First-principles data

OH-terminated α-cristobalite SiO₂(101) with 4.9 single Si-OH groups per nm², band of the O-H stretch of weakly hydrogen-bonded OH bonded to Si (the higher in wavenumber of 2 such; 2 modes per cell) at the reacting site before the step Mo(CO)6 → Mo(CO)5* + CO, computational cell 1.6 nm² in area by r²SCAN+rVV10 (remark: not checked against measurements) -> infrared intensity I⊥ (per cell, field perpendicular to the surface plane) 9.1 km/mol